{"formula": "zinc-blende SiC (3C, F-43m) containing 7.6×10²⁰ Sb atoms/cm³ in place of 1.56% of the Si atoms", "case": "neutral dopants in a periodic supercell, undoped r2SCAN lattice parameters, without SOC", "xc": "LAK on r2SCAN geometries", "remark": "not checked against measurements", "number of conduction electrons per impurity atom": 1}
{"formula": "the reaction Rh(CH2CHCH2)* → Rh(CH2CCH2)* + H* on Si-terminated MnP-type RhSi(011) (axes b < a < c)", "xc": "harmonic transition-state theory on RPBE//rev-vdW-DF2", "remark": "the barrier may be too low, as DFT didn't follow the whole path", "log10 of the forward rate coefficient in s⁻¹ at 200 °C": 0.4, "log10 of the forward rate coefficient in s⁻¹ at 300 °C": 2.8, "log10 of the forward rate coefficient in s⁻¹ at 400 °C": 4.5, "300 °C reverse rate constant per site at unit coverages, log10(k/s⁻¹)": 10.9}
{"formula": "monoclinic HfO₂", "case": "(Y_Hf + Si_Hf) complex, charge -1, C1 symmetry, local vibrational mode: the 3rd highest of 3, mainly a stretch of O-Si", "xc": "r²SCAN", "remark": "the structure may be metastable in r2SCAN; may lie within the host's longitudinal optical band", "fractional contribution to the kinetic energy of the mode from one oxygen atom located 1.66 Å from the defect silicon": 0.59, "fractional contribution of the defect's silicon atom to the kinetic energy of the mode": 0.19, "fractional contribution to the kinetic energy of the mode from one oxygen atom located 1.64 Å from the defect silicon": 0.06, "fractional contribution to the kinetic energy of the mode from one oxygen atom located 1.71 Å from the defect silicon": 0.05}
{"formula": "dissociation of adsorbed C₂H₆ into 2 adsorbed CH₃ on Mo(111)", "xc": "r2SCAN+rVV10//rev-vdW-DF2", "remark": "the same calculation in rev-vdW-DF2 missed its lab check", "energy barrier for the surface reaction from the adsorbed initial state [eV]": 2.00, "saddle-point energy with respect to the gaseous reactant [eV]": 1.59}
{"formula": "initially bare bixbyite In2O3(111), after replacing 6.8 O per nm² by 2 Cl each", "case": "1.78 nm² cell", "xc": "r2SCAN+rVV10", "remark": "a rebuilt layer, which a real surface needn't reach", "number of back bonds broken in the simulation cell": 5}
{"formula": "an adatom of H on free-standing monolayer 2H-WS2", "xc": "r2SCAN+rVV10", "remark": "such values missed their lab check", "trap level E_t − E_v (0/-) [eV]": 1.88, "trap depth E_c − E_t (0/-) [eV]": 0.10, "CTL (0/-1) w.r.t. vacuum [eV]": -4.08}
{"formula": "Na/Al co-substituted wurtzite ZnO with cation-site fractions of 8.33% Na and 8.33% Al", "case": "0 GPa, Zn₄₀Na₄Al₄O₄₈ quasirandom supercell, single configuration, one polar domain", "xc": "HSE", "remark": "the same calculation in r2SCAN+rVV10 missed its lab check", "piezoelectric strain constant d33 [pm/V]": 11.0, "piezoelectric strain constant d31 [pm/V]": -5.0, "piezoelectric strain constant d15 [pm/V]": -9.5, "d33,f (clamped film, along c) [pm/V]": 6.00}
{"formula": "hexafluoroacetylacetone (enol) adsorbed on α-cristobalite SiO2(101) with 2.4 OSiMe3 and 2.4 OH per nm²", "case": "non-dissociative adsorption, θ = 0.61 nm⁻²", "xc": "rev-vdW-DF2//r2SCAN+rVV10", "remark": "not checked against measurements; distant slab atoms move, so it may depend on the cell's size; one of several forms of this termination; at best metastable, as a reacted form is lower in r2SCAN+rVV10", "ΔE_ads (negative means binding) [eV]": -0.52}
{"formula": "bare Ru(0001)", "case": "bis(ethylcyclopentadienyl)ruthenium adsorbed on a full inhibitor layer of diethyl sulfide (bound by Et2S → C2H5S* + C2H5*; 2.5 per nm²), less one molecule per cell,, 1.57 nm² cell", "xc": "rev-vdW-DF2//r2SCAN+rVV10", "remark": "not checked against measurements; the inhibitors move aside, over an unknown barrier", "ΔE_ads for the molecularly adsorbed state (negative = stable) [eV]": -0.68}
{"formula": "Ge (Fd-3m) with Al on 0.463% of the Ge sites (2.0×10²⁰ cm⁻³)", "case": "periodic array of neutral dopants, at the undoped r2SCAN lattice, no spin-orbit coupling, conduction band edge taken at L", "xc": "TASK on r2SCAN geometries", "remark": "the same calculation in HSE06 missed its lab check; the band edge that is followed isn't the host's outermost in this method", "calculated energy gap change of the dopant-free host with an equal number of holes in a homogeneous neutralizing background [eV]": 0.002}
{"formula": "single Pt atom on freestanding 1T-PtS₂ monolayer with one S vacancy in the top S layer", "case": "landing site when arriving from above, periodic 47-atom sheet", "xc": "HSE06+rVV10 on r2SCAN+rVV10 geometries", "HOMO level, with the atom-side vacuum level as zero [eV]": -6.97, "lowest unoccupied molecular orbital (LUMO) energy with respect to the vacuum on the atom's side of the sheet [eV]": -4.27}
{"formula": "(110)-oriented W with a (2×1) superstructure of O in threefold hollows (one O per two surface W atoms)", "case": "reaction BuSH → SBu* + H* (by S-H scission, on the surface's metal atoms; BuSH = butanethiol), 1.13 nm² slab cell, gas phase at 10 Pa", "xc": "transition-state theory on r2SCAN+rVV10", "remark": "this method missed its lab check on sticking probabilities", "log10 of the net rate per site in s⁻¹ at 150 °C, ignoring competing reactions": 4.4, "log10 of the net rate per site in s⁻¹ at 250 °C, ignoring competing reactions": 4.4, "log10 of the net rate per site in s⁻¹ at 350 °C, ignoring competing reactions": 4.3, "log10 of the net rate per site in s⁻¹ at 450 °C, ignoring competing reactions": 4.3}
{"formula": "dissociative ionization of gaseous GaCl(OH)₂ to GaCl(OH)⁺ + OH + 2e⁻ by electron impact", "xc": "PBE0-D3(BJ)//ωB97X-D3(BJ)", "remark": "not checked against measurements", "thermochemical onset at 0 K [eV]": 12.12}
{"formula": "B-Ta2O5", "sg": "C2/c", "case": "Na on Ta's site", "xc": "r²SCAN", "remark": "this charge state isn't settled", "Na–O nearest-neighbour bond length for charge -4 [Å]": 2.12, "magnitude of the Na displacement from its lattice site for defect charge -4 [Å]": 0.08}
{"formula": "diamond cubic Si", "sg": "Fd-3m", "case": "B on Si's site next to In on Si's site, net spin 0 μB at charge 0 and 1 μB at charge -1", "xc": "DD-r2SCAN + one-dimensional multiphonon theory with HSE06 coupling", "remark": "the spin is unsure; from an extrapolated curve; near or past the s-wave limit, so it only shows fast capture; such values missed their lab check badly, and real capture can be far faster", "σ_p(T = 300 K) for direct multiphonon capture of a hole at a defect of charge -1 [cm²]": 4.2e-14}
{"formula": "NiSc₂", "sg": "#227", "case": "relaxed using the r2SCAN functional", "xc": "LAK", "mean Fermi velocity v_F [×10⁵ m/s]": 1.39}
{"formula": "BCl₃ on the AlN(0001) surface with 3/4 ML NH₂ and 1/4 ML NH₃ on the top Al atoms", "case": "non-dissociative adsorption, θ = 1.00 nm⁻²", "xc": "r2SCAN+rVV10", "remark": "the slab has an unscreened polarization field", "Bader charge on the adsorbate (net, positive for electron loss) [e]": -0.06, "ΔE_vac on adsorption [eV]": 1.76}
{"formula": "Ruddlesden-Popper form of Ca₂TiO₄", "case": "Pbca phase, (001) film at a biaxial misfit strain of -2%, ideal RP parent-cell axes with a ≤ b", "xc": "LDA", "remark": "not checked against measurements", "lattice parameter a [Å]": 3.697, "b-axis lattice constant [Å]": 3.697, "c [Å]": 11.963, "volume per formula unit [Å3]": 81.77, "mean octahedron–anion–octahedron bond angle [deg]": 153.5}
{"formula": "the aqueous cleavage of the Ga-O bond of Ga(OH)2(H2O)-OSn(OH)3 (a cluster model of an oxide of In, Ga, Zn or Sn, such as IGZO or ITO) by HF2⁻", "case": "3 further explicit waters, etchant at 1 mol/L, a path on which the metal first binds the new group", "xc": "r2SCAN-D4/SMD//B3LYP-D4", "remark": "this method missed its lab check; the metal has fewer neighbors than in many solids, so may react far more easily than its film; the metal may hold too few waters; ωB97M-V's barriers on metals are below measured ones; forms with a further bridge, which can be much lower, were left out", "Gibbs free energy barrier at 25 °C (largest rise from the reactants or any preceding minimum) [kJ mol⁻¹]": 17.4, "log10 of the pseudo-first-order Eyring rate constant per bond in s⁻¹ at 25 °C and 1 mol/L etchant": 9.8}
{"formula": "one Cu atom on free-standing pristine monolayer 1T-HfS2", "case": "where it lands, in a periodic sheet of 48 atoms", "xc": "r2SCAN+rVV10", "remark": "the spin state depends on the k-mesh", "HOMO level, with the atom-side vacuum level as zero [eV]": -5.06, "lowest unoccupied molecular orbital (LUMO) energy with respect to the vacuum on the atom's side of the sheet [eV]": -4.93}
{"formula": "an adlayer of atomic Zr on Si-terminated ZrSi2(021) (axes c < a < b)", "case": "0.92 nm² cell", "xc": "rev-vdW-DF2", "remark": "lies above a mixture of thinner and denser layers in rev-vdW-DF2", "φ (coverage 3.3 nm⁻²) [eV]": 3.46, "Δq_Bader per adsorbate (mean, negative for electron gain) at 3.3 nm⁻² [e]": 0.89, "φ (coverage 5.5 nm⁻²) [eV]": 3.38, "Δq_Bader per adsorbate (mean, negative for electron gain) at 5.5 nm⁻² [e]": 0.66, "φ (coverage 6.6 nm⁻²) [eV]": 3.53, "Δq_Bader per adsorbate (mean, negative for electron gain) at 6.6 nm⁻² [e]": 0.62}
{"formula": "single Rh atom adsorbed at an A-type, square-microfaceted step of Cu(111)", "xc": "transition-state theory on RPBE with r2SCAN+rVV10's prefactor", "remark": "the same calculation in r2SCAN+rVV10 missed its lab check on barriers; the adatom is metastable, as it's lower once it enters or rearranges the surface", "downhill hop rate across the step edge, per path, 25 °C [s⁻¹]": 0.00089, "downhill hop rate across the step edge, per path, 100 °C [s⁻¹]": 1.2, "downhill hop rate across the step edge, per path, 250 °C [s⁻¹]": 4000, "downhill hop rate across the step edge, per path, 400 °C [s⁻¹]": 370000}
{"formula": "aqueous conversion of [Zr(C2H5O2)(OH)3(H2O)] (distorted octahedral, singlet, ligand bound by 1 alcohol O and 1 alcohol OH, protonated at coordinated alcohol O) to [Zr(C2H6O2)(OH)4(H2O)] (octahedral, singlet, ligand bound by 1 alcohol OH, protonated at alcohol O and coordinated alcohol O)", "case": "balanced by liquid water; ligand, in any protonation state: ethylene glycol", "xc": "PBE0-D3(BJ)/SMD//B3LYP-D4 with no outer waters", "remark": "not checked against measurements", "change in standard Gibbs free energy at 25 °C [kJ mol⁻¹]": 15.6}
{"formula": "bond cleavage in isolated GeCl₃(NH₂)⁻ giving GeCl₃⁻ + NH₂", "xc": "ωB97M-V//ωB97X-D3(BJ)", "remark": "not checked against measurements", "ΔE_diss(0 K) [eV]": 1.13}